C5 Hf1 Nb1 Ta3 (space group Imm2), (001) in-plane biaxial strain of +0.75%; GGA-PBE; computed band gap Eg: 0.00 eV
Ge5Si3 (space group Cm), -3% uniaxial strain along [010], other dimensions held; GFN1-xTB (tight binding); computed band gap Eg: 0.00 eV
Al1 Sb1 (space group F4̄3m); MS2; computed band gap Eg: 1.52 eV; vs experimental value: band gap 1.6 eV (zincblende, 0 K)
Co1 Sb3 (space group Im3̄); PW91; computed band gap Eg: 0.15 eV; vs experimental value: band gap 0.23 eV (skutterudite)
rhombohedral RbGeI₃, under biaxial strain of +3% in the (101̄0) plane, other dimensions fixed; vdW-DF-cx (remark: doubtful: the k-mesh, or the interpolation on it, may be too coarse); computed band gap Eg: 0.77 eV
Ga6 In2 Se7 Te1 (space group P3m1); HSE06@PBE; computed band gap Eg: 1.01 eV
La1 O3 Y1 (space group P3m1), under biaxial strain of -3.6% in the (112̄0) plane, other dimensions fixed; B3LYP; computed band gap Eg: 6.03 eV
Sn1 Ta1 Te6 Ti1 (space group P3m1), under 4 GPa; vdW-DF-C09; computed band gap Eg: 0.00 eV
O2 Si1 (space group P3₁21), under 9 GPa; GGA-PBE; computed band gap Eg: 6.24 eV; vs experimental value: O2 Si1 (quartz, P3121) at ambient pressure: band gap 9.0 eV (approximate)
Cr2 F5 (space group C2/c), AFM stacking of FM (001) layers; HSE03; computed band gap Eg: 2.47 eV
3R-WS₂, ε_[112̄0] = +1.6%, uniaxial; GW (G0W0 from PBE); computed band gap Eg: 1.29 eV; vs experimental value: unstrained WS2 (3R, R3m): optical gap 2.07 eV
Mo1 Se1 Te1 (space group R3m), (0001) in-plane biaxial strain of +3%; GGA-PBEsol; computed band gap Eg: 0.40 eV